At the r²SCAN+rVV10 level, the reaction O-Sb(OEt)2* + H2S → O-Sb(OEt)(SH)* + EtOH (co-reactant's ligand exchange; following O-H* + Sb(OEt)3 → O-Sb(OEt)2* + EtOH; the grafted Sb is bonded to one O of the surface) on hydroxylated (101) surface of α-cristobalite SiO2, 4.9 OH nm⁻², all single silanols (1.63 nm² slab cell) shows a Bader charge of the reacting Sb atom at the transition state of 1.96 e, a Bader charge of the reacting O atom at the transition state of -1.16 e, a Bader charge of the reacting S atom at the transition state of -0.54 e and a Bader charge of the reacting H atom at the transition state of 0.51 e.
At the r²SCAN+rVV10 level, the reaction GeH4(g) → GeH3* + H* (dissociative adsorption; GeH3 goes to the Ga atom and H to the Sb atom) at two bonded surface atoms (bare Ga and bare Sb) on clean GaSb(110) (1.58 nm² cell) shows a Bader charge of the reacting Sb atom at the transition state of -0.18 e, a Bader charge of the reacting Ga atom at the transition state of 0.38 e, a Bader charge of the reacting Ge atom at the transition state of 0.94 e and a Bader charge of the reacting H atom at the transition state of -0.28 e.